Formula & Space group & Method & Remark & E$_f$ [eV per atom] \\
\hline
YPt$_2$B$_2$C & I4/mmm & r2SCAN meta-GGA & - & -0.72 \\
BeCd3S4 & P-43m & r2SCAN+D4 & - & -0.92 \\
TaNiGe$_2$ & P4/mmm & DFT (PBEsol) & - & -0.02 \\
Ge$_2$Sn$_5$C & Amm2 & PET-MAD-S 1.6 (machine-learned potential) & - & 0.44 \\
CsNaMoCl$_6$ & P312 & HSE06 hybrid DFT & - & -1.51 \\
Cu$_2$TiF$_6$ & P-31m & PET-MAD-S 1.6+D3(BJ) (machine-learned potential) & - & -2.53 \\
ZrPd5As & P4/mmm & r2SCAN+rVV10 & - & -0.67 \\
PdCu4Sb & F-43m & r2SCAN+rVV10 & - & -0.02 \\
CaCl$_4$ & P-1 & rVV10 & doubtful: it includes the strain energy of another functional's geometry & -1.64 \\
Cd3Zn4S7 & R3m & r2SCAN meta-GGA & - & -0.89 \\
VNbMoP3 & R3 & HSE06 hybrid DFT & - & -0.93 \\
BaCaFe & P2$_1$/m & PET-OMat-S (machine-learned potential) & - & 0.26 \\
SnSi$_3$CGe$_3$ & Amm2 & DFT (PBEsol) & - & 0.37 \\
CaTl$_2$SiSe$_4$ & I-42m & r2SCAN+rVV10 & - & -0.94 \\
YTa3Al8 & R3m & HSE06 hybrid DFT & - & -0.29 \\
Al$_5$P$_4$Sb & R3m & HSE06 hybrid DFT & doubtful: it includes the strain energy of another functional's geometry & -0.58 \\